Relaxed structures from a DFT study of the aqueous equilibrium [Cr(NH2OH)(H2O)5]³⁺ + NH2OH ⇌ [Cr(NH2OH)2(H2O)4]³⁺ + H2O; ligand, in any protonation state: hydroxylamine

They can include metastable forms and fragments. Learned potentials proposed many of the starting structures.

A dissolved species (1 Cr, 14 H, 2 N and 6 O atoms, charge +3, quartet), relaxed in B3LYP-D4 in a continuum of water:
23
pbc="F F F"
Cr 0.065 0.354 -0.349
N 1.112 -1.44 1.624
O 0.384 -1.375 0.449
H 0.711 -0.824 2.353
H 2.096 -1.16 1.47
N -2.267 -1.279 -0.087
O -1.816 -0.011 -0.422
H -1.51 -1.813 0.389
H -3.078 -1.207 0.547
O -0.331 2.1 -1.325
O 2.048 0.828 -0.207
O -0.139 1.173 1.49
O 0.454 -0.485 -2.147
H 1.103 -2.411 1.972
H -2.559 -1.798 -0.931
H -1.217 2.488 -1.208
H 0.306 2.828 -1.22
H 2.585 0.717 -1.011
H 2.305 1.682 0.184
H 0.398 1.955 1.713
H -1.051 1.37 1.765
H 0.54 -1.455 -2.17
H -0.139 -0.24 -2.879

A dissolved species (1 Cr, 14 H, 2 N and 6 O atoms, charge +3, quartet), relaxed in B3LYP-D4 in a continuum of water:
23
pbc="F F F"
Cr 0.279 0.286 0.231
N 1.17 -2.311 -0.514
O 1.548 -0.978 -0.458
H 1.592 -2.755 -1.344
H 1.486 -2.823 0.326
N -2.221 -0.599 -0.865
O -1.159 -0.97 -0.059
H -1.896 -0.239 -1.779
H -2.82 -1.422 -1.031
O 0.406 -0.492 2.092
O 0.03 1.039 -1.627
O -1.038 1.715 0.864
O 1.855 1.505 0.67
H 0.134 -2.388 -0.579
H -2.795 0.134 -0.415
H 1.012 -0.055 2.715
H -0.425 -0.656 2.571
H 0.706 0.793 -2.283
H -0.128 1.995 -1.727
H -1.193 1.777 1.823
H -0.931 2.627 0.541
H 2.688 1.353 0.188
H 1.7 2.465 0.66

A dissolved species (1 Cr, 14 H, 2 N and 6 O atoms, charge +3, quartet), relaxed in B3LYP-D4 in a continuum of water:
23
pbc="F F F"
Cr 0.205 -0.278 -0.293
N -1.702 0.397 1.731
O -1.091 0.856 0.577
H -1.006 0.089 2.433
H -2.265 1.159 2.14
N 1.06 2.424 0.007
O 1.499 1.137 -0.266
H 1.764 2.917 0.577
H 0.161 2.395 0.53
O -1.09 -1.857 -0.233
O 1.591 -1.408 -1.274
O -0.581 0.362 -2.04
O 0.865 -0.907 1.516
H 1.269 -2.126 -1.846
H -1.629 -2.015 -1.027
H 0.944 -1.866 1.671
H -1.551 0.389 -2.104
H -0.755 -2.724 0.054
H -2.332 -0.399 1.53
H 0.916 2.959 -0.865
H 1.7 -0.505 1.815
H -0.255 -0.058 -2.855
H 2.283 -0.94 -1.775

A dissolved species with 12 outer waters (1 Cr, 38 H, 2 N and 18 O atoms, charge +3, quartet), relaxed in B3LYP-D4 in a continuum of water:
59
pbc="F F F"
Cr 0.558 0.473 0.539
N 2.109 -1.221 -1.228
O 2.173 -0.428 -0.088
H 2.897 -1.001 -1.853
H 2.124 -2.238 -0.961
N -1.39 0.164 -1.604
O -0.463 -0.509 -0.813
H -1.613 -0.444 -2.433
H -2.253 0.329 -1.04
O 0.164 -0.932 1.908
O 0.847 1.932 -0.819
O -1.024 1.493 1.276
O 1.707 1.415 1.927
H 1.213 -1.043 -1.719
H -1.004 1.062 -1.931
H 0.874 -1.625 2.077
H -0.712 -1.398 1.851
H 1.81 2.192 -0.965
H 0.31 2.751 -0.681
H -1.911 1.05 1.11
H -1.101 2.411 0.906
H 2.67 1.613 1.729
H 1.322 2.221 2.307
O -0.966 -3.178 -0.592
H -0.794 -2.217 -0.755
H -1.427 -3.498 -1.383
O 4.273 1.726 1.373
H 4.824 2.246 1.978
H 4.511 0.777 1.514
O -1.047 3.737 -0.18
H -1.037 4.663 0.105
H -1.895 3.59 -0.671
O -2.22 -2.17 1.607
H -2.565 -2.755 2.299
H -1.941 -2.749 0.859
O 2.037 -2.746 2.333
H 1.974 -3.236 1.48
H 2.873 -2.242 2.258
O -3.386 3.033 -1.367
H -3.325 2.77 -2.299
H -3.662 2.226 -0.902
O -5.704 1.091 1.111
H -5.702 1.984 1.491
H -6.272 1.161 0.328
O 1.669 -3.784 -0.204
H 0.695 -3.741 -0.374
H 1.973 -4.636 -0.552
O 3.396 2.456 -1.154
H 3.814 2.256 -0.285
H 3.626 3.378 -1.347
O -1.879 -1.668 -3.63
H -2.39 -1.363 -4.396
H -1.051 -2.007 -4.006
O -3.184 0.19 0.561
H -3.047 -0.695 0.969
H -4.101 0.489 0.774
O 4.217 -0.998 1.564
H 4.901 -1.511 1.107
H 3.504 -0.846 0.891
